Simulation summary

Q: What does DFT-r2SCAN give for boron at an interstitial site in Fe5Mn (Amm2, No. 38)?
A: The binding energy (BE) of one additional B atom is 0.02 eV, the volume change on inserting one B atom is 5.1 Å³ and the net spin moment change of the simulation cell after inserting one boron atom is -1.8 μ_B.

Q: What does a search for surface states (r2SCAN) give for GaScN2 (Pna2_1, No. 33) (face: (0 1 0)) (remark: may differ on a face or cut of like energy)?
A: The calculated energy range of the band gap covered by surface states is 0.67 eV, the calculated band gap narrowing due to occupied surface states is 0.16 eV and the calculated in-gap extent of unoccupied surface states below the bulk CBM is 0.51 eV.

Task: estimate the DFT-r2SCAN result for a neutral Si vacancy in Na4SiO4 (P-1) (Si-rich).
Answer: ΔEf 13.9 eV

Q: What does DFT-r2SCAN give for Ag4MgSc3(02-21) (R-3m, No. 166)?
A: The surface energy γ is 1.3 J/m^2.

Task: estimate the r2SCAN, against HSE06's band edges result for a sodium atom occupying a calcium lattice site in CaO3 (Aea2, No. 41).
Answer: acceptor transition level relative to the valence band maximum 1.46 eV and distance of the deepest charge transition level from the closer band edge 1.46 eV

Q: What does r2SCAN+rVV10 give for Al2GaSb3 (Cc, No. 9)?
A: The cell volume per atom is 29 A^3/atom.

Task: estimate the r2SCAN+U+rVV10 result for Ni3O5H4(10-12) (P-3m1, No. 164).
Answer: surface energy γ 0.9 J/m^2

Task: estimate the DFT-r2SCAN result for Sr5Si2N6(1 1 0) (C2/c, No. 15).
Answer: surface energy γ 0.9 J/m^2

Q: What does DFT-r2SCAN give for GaCo2Ho2 (Immm, No. 71) (remark: 4f moments left out)?
A: The maximum local moment m_max is 1.46 μ_B, the magnetization is 0.30 T, the abs((N_↑ − N_↓)/(N_↑ + N_↓)) at EF is 8 % and the FM stabilisation energy against the most favourable competing order is 12 meV per magnetic atom.

Q: What does DFT-r2SCAN give for ZnLiBO3 (Cc, No. 9)?
A: The calculated min. direct gap is 4.70 eV.

Q: What does DFT-r2SCAN give for Mo5Nb3 (Im-3m, No. 229)?
A: The D_calc is 9.61 g/cc, the ΔE vs. competing phases is 10 meV atom⁻¹, the crystal binding energy relative to isolated atoms is 6.04 eV per atom and the DOS at the Fermi level is 0.48 per eV per atom.

Q: What does DFT-HSE06 give for ZnHg4S5 (R3m, No. 160)?
A: The calculated min. direct gap is 0.70 eV and the calculated Eg^SOC is 0.68 eV.

Q: What does DFT-r2SCAN give for VHfAs(2 1 0) (Pnma, No. 62) (remark: on (210), next to V)?
A: The CH4 dissociation barrier relative to the adsorbed molecule at the r2SCAN level is 0.60 eV, the r2SCAN activation energy for CH4 dissociation from the gas phase is 0.383 eV and the r²SCAN transition state energy for dissociative chemisorption of CH4 is 0.38 eV.

Task: estimate the DFT-r2SCAN result for FeVAs2 (Pmc2_1, No. 26).
Answer: enthalpy of formation -0.3 eV per atom

Q: What does r2SCAN+rVV10 give for AgTlTe (I4/m, No. 87)?
A: The net spin moment is 0.0 μB per atom.

Q: What does DFT-r2SCAN give for IrV6As (Pm-3, No. 200)?
A: The cell volume per atom is 13 A^3/atom.